When Al2GeSe [I-42d] is calculated with r²SCAN, the E$_g$ (r2SCAN, 300 K) is 1.35 eV. When AlB2-type MgB2 [P6/mmm] is calculated with r2SCAN + spin-orbit coupling (remark: The undoped crystal's own electrons and holes change the coefficient by 10 μV/K or more up to 10²¹ per cm³ at 300 K, up to 10²¹ at 600 K and up to 10²¹ at 900 K, and the second set's often at heavier doping and lower temperature too. Those values hang on the overlap, and on giving electrons and holes the same relaxation time. r2SCAN can close a real gap. HSE06 gives these bands no gap), the intrinsic thermopower at 300 K is 3 uV/K, the intrinsic thermopower at 600 K is 5 uV/K and the intrinsic thermopower at 900 K is 8 uV/K. When tetragonal Mg$_2$SiSe$_4$ [I$\bar{4}$2m, No. 121] (at 300 K) is calculated with r2SCAN+rVV10, the frequency at which the normalised accumulated lattice thermal conductivity reaches 50% is 39 1/cm and the frequency at which the normalised accumulated lattice thermal conductivity reaches 90% is 114 1/cm. When scheelite-type NaIO$_4$ is calculated with r²SCAN, the single-axis rms displacement u$_{rms}$ (Na, 298 K) is 0.148 Å, the single-axis rms displacement u$_{rms}$ (I, 298 K) is 0.103 Å and the single-axis rms displacement u$_{rms}$ (O, 298 K) is 0.126 Å. When L12 VPd$_3$ (at 300 K) is calculated with r²SCAN (remark: metallic, and in good metals electrons carry most of the heat; the lattice part leaves out scattering by electrons, so may be too high), the κ$_e$ at 300 K (Wiedemann–Franz, PBEsol) is 22 W/mK, the lattice component of thermal conductivity (κ$_l$) is 5.4 W/mK, the isotopically pure κ$_{ph}$ is 5.5 W/mK, the polycrystalline lattice thermal conductivity (100 nm grain size) is 4.5 W/mK, the lattice thermal diffusivity is 2.0 mm²/s, the isochoric volumetric heat capacity is 2.72 MJ/(m³ K) and the heat-capacity-weighted anharmonic phonon linewidth as a percentage of frequency is 1.7. When tetragonal LuFe$_4$Al$_8$ [I4/mmm, No. 139] is calculated with GGA-PBEsol, the Drude plasma energy ħω_p in the majority-spin channel is 2.6 eV, the N(E$_F$) for majority spin is 0.19 per eV per atom, the e–ph coupling parameter λ$_{maj}$ of majority-spin electrons is 0.21, the λ$_{tr}$ (majority spin) is 0.21, the minority-spin plasma energy is 2.1 eV and the density of states at the Fermi energy in the minority spin channel is 0.39 per eV per atom. When α-Pb3V2O8 [C2] is calculated with r²SCAN, the dν/dP of the highest-wavenumber mode is 5.5 cm-1/GPa, the Gruneisen parameter of the highest phonon mode is 0.24, the γ$_{min}$ for phonon modes with ω ≥ 50 cm-1 is -0.5 and the bulk modulus is 36 GPa. We ran r2SCAN+rVV10 on rhombohedral TaS$_2$ [R$\bar{3}$m, No. 166] and found that its dν/dP of the highest-wavenumber mode is 5.3 cm-1/GPa, its Gruneisen parameter of the highest phonon mode is 0.50, its γ$_{min}$ for phonon modes with ω ≥ 50 cm-1 is 0.23 and its bulk modulus is 37 GPa.